Calculated properties

Fe₃SnGe, thin (101̄1)-oriented layer, about 8 Å thick (on the ordered crystal's own axes), with Ru for the outermost Fe by BLYP → magnetic moment 1.0 μB per atom
monoclinic Fe₃Si₄ (space group C2/m) by PBEsol → magnetic moment 0.1 μB per atom
trigonal CoNi₄Cu₃ (112̄0) (space group P3m1), 4.9 Å film by PBEsol → magnetic moment 0.5 μB per atom
ilmenite-type sodium manganese trichloride (101̄1), 5.4 Å film by HSE06 → magnetic moment 1.0 μB per atom
BaVF6 (space group R-3m) by HISS → magnetic moment 0.1 μB per atom
monoclinic La₂ScTiO₆ (space group P2₁/c) by r2SCAN+D3(BJ)-ATM → magnetic moment 0.1 μB per atom
tetragonal NiNbGe₂ (space group P4/nmm) by PBEsol → magnetic moment 0.1 μB per atom
tetragonal Mn₂GeSe₄ (1 0 1) (space group I4̄2m), 5.1 Å film by MGGAC (remark: not the ground state) → magnetic moment 1.4 μB per atom